Simulation summary

Formula & Space group & Theory & Energy gain upon hole self-trapping [eV] & Single-particle level of the hole polaron measured from the VBM [eV] & Depth of the self-trapped hole level on O [eV] \\
\hline
BaMg2O3 & Immm & r2SCAN & 0.39 & 1.49 & 1.49 \\